Simulation summary

| crystal | symmetry | case | theory | remark | result |
|---|---|---|---|---|---|
| alpha-quartz O2Si | - | substitutional B on the Si site complexed with substitutional P on the Si site (BSi–PSi), charge -1, spin 1/2, about C1 symmetry, nucleus: O with 1 Si at 1.60 Å and 1 P at 1.75 Å, 1.75 Å from the atom with the most spin | r2SCAN on HSE06 geometries | this charge is never the stable one; in a test radical the isotropic part was over 25% off the all-electron value | isotropic part of the ¹⁷O hyperfine tensor -194 MHz; ¹⁷O dipolar hyperfine coupling T (A∥ = a_iso + 2T) -28.1 MHz |
| monoclinic HfO2 | P21/c | Ru on Hf's site, charge -3, spin 1/2, about C1 symmetry, nucleus: O with 3 Hf at 2.04 to 2.20 Å and 1 Ru at 2.06 Å, 2.06 Å from the atom with the most spin | HSE06 | this charge is never the stable one | isotropic part of the ¹⁷O hyperfine tensor 1.70 MHz; ¹⁷O dipolar hyperfine coupling T (A∥ = a_iso + 2T) -0.57 MHz; ¹⁷O NQCC -1.49 MHz; EFG asymmetry (V_xx − V_yy)/V_zz 0.23; site spin magnetisation (Voronoi-cell integration) 0.004 electrons; l = 1 component of the spin population in the atom's PAW sphere -0.003 electrons |
| baddeleyite (O2Zr) | - | substitutional Cu on the Zr site (CuZr), charge +1, spin 1, about C1 symmetry, nucleus: O with 2 Zr at 2.07 to 2.10 Å and 1 O at 2.30 Å, 2.72 Å from the atom with the most spin | r2SCAN on HSE06 geometries | a lower, rearranged state exists; in a test radical the isotropic part was over 25% off the all-electron value | isotropic part of the ¹⁷O hyperfine tensor -43.3 MHz; ¹⁷O dipolar hyperfine coupling T (A∥ = a_iso + 2T) -54.1 MHz |
| alpha-Al2O3 | - | substitutional Cl on the O site complexed with an Al monovacancy (ClO–VAl), charge +1, spin 1/2, about C1 symmetry, nucleus: O with 4 Al at 1.87 to 2.00 Å, 2.33 Å from the atom with the most spin | HSE06 | the ground state is unsure | isotropic part of the ¹⁷O hyperfine tensor -15.0 MHz; ¹⁷O dipolar hyperfine coupling T (A∥ = a_iso + 2T) -11.7 MHz; ¹⁷O NQCC 2.32 MHz; EFG asymmetry (V_xx − V_yy)/V_zz 0.52; site spin magnetisation (Voronoi-cell integration) 0.064 electrons; s-projected spin magnetization within the atom's PAW sphere 0.002 electrons |